Calculated properties

Q: What does N12 give for Ca$_{3}$NbVO$_{8}$ (Cm, monoclinic)?
A: The volume per atom is 14 Å3/atom.

Q: What does OFR2 give for InAlN$_{2}$ (P3m1, trigonal) (biaxially strained by +1% in the (11-20) plane)?
A: The calculated minimum direct band gap is 0.806 eV.
In the lab, Al0.5In0.5N (alloy, wurtzite, P63mc) shows an optical gap of 2.56 eV (film, sputtered on sapphire, degenerate n-type 10^20-10^21 cm-3, Burstein-Moss shifted).

Q: What does PET-OMAD-S (machine-learned potential) give for AuGa$_{4}$AlSb$_{6}$ (P3m1, trigonal)?
A: The bulk modulus B$_{0}$ is 50 GPa.

Task: estimate the r²SCAN result for rhombohedral Al$_{4}$C$_{3}$ (R-3m, rhombohedral) (biaxially strained by +0.75% in the (11-20) plane).
Answer: cell length c 25.11 angstrom, crystal density 2.955 g/cc, average nearest-neighbour interatomic distance 1.969 angstrom, shortest C–neighbor distance in the first coordination shell 1.925 angstrom, distance from carbon to the furthest atom in its first coordination sphere 2.188 angstrom and ε$_{⊥}$ (normal to the (11-20) plane) -0.360 %
As measured, unstrained Al4C3 (D71, R-3m) has a density of 2.95 g/cm³. As measured, unstrained Al4C3 (rhombohedral, R-3m) has a = 3.325, c = 24.94 Å.